With r2SCAN+rVV10, we obtain for a surface N atom (bonded to 2 Si, and to Zr of the adsorbate; level with the adsorbate-free surface's top heavy atom; one of 2 alike) beside reacted ZrCl4 (split into Cl2Zr (on N and Si) and 2 × Cl (on Si)) on β-Si3N4 (10-10) surface without adsorbates (adsorbate coverage of 0.76 per nm²) (remark: other products may be lower) a shortest bond length N-Si of 1.73 Å, a longest bond length N-Si of 1.74 Å and a bond length N-Zr (to the adsorbate) of 2.01 Å.